M-type GdTaO4, Ti_Ta, 1 in 4; HSE06; calculated largest Eg near the Fermi energy 4.286 eV; calculated HOMO-LUMO energy gap ΔEHL 0.380 eV; total magnetization of the cell 27 μ_B; largest on-site spin moment 6.935 μ_B
TaPt9Ga2 (P4/mmm, no. 123), Cd_Ga, 1 in 8; r²SCAN+SOC (remark: doubtful: it includes the strain energy of another functional's geometry); substitution energy E_sub 0.69 eV
KBa3Nb4O12 (P4/mmm, no. 123), N_O (site 3 of 3), 1 in 24; HSE06; DOS within ~0.4 eV of EF 0.178 states/eV per atom
TiCo5Al4 (P4/mmm); MACE-MPA-0 (machine-learned potential); second-order elastic constant C44 122.0 GPa; Hill-averaged Poisson ratio 0.275; polycrystalline longitudinal elastic wave velocity vl 6.972 km/s; polycrystalline transverse sound velocity 3.887 km/s; Debye temperature (elastic) 564.0 K
(1 1 0) MgPtIn surface (F-43m, no. 216), 8.9 Å film; PBEsol; E_vac − EF 4.10 eV
Ni4ZnO5, (001) film, about 7 Å thick ({110} on the underlying cubic axes), with Co for the outermost Ni; PBEsol+U (remark: doubtful); E_vac − EF 4.37 eV
NaAgGaBO4 (I-4, no. 82); BLYP; average volume per atom 11.7 Å³ per atom
CeNi2Al3 (P6/mmm, no. 191), K_Ce, 1 in 6; optB88-vdW; DOS within ~0.4 eV of EF 1.579 states/eV per atom
YF3 (P-3c1); HISS+SOC; calculated Eg 11.22 eV
TaPt2 (I4/mmm, no. 139); PBEsol; DOS within ~0.2 eV of EF 0.410 states/eV per atom; mean Fermi velocity ⟨vF⟩ 5.141 10⁵ m/s
OsSbTe (P2_1/c, no. 14), Ru_Os, 1 in 16; optB88-vdW (remark: doubtful: it includes the strain energy of another functional's geometry); substitution energy E_sub -0.74 eV
ZnO (F-43m, no. 216), Br_O, 1 in 16; BLYP+D3 (remark: doubtful); substitution energy E_sub 2.71 eV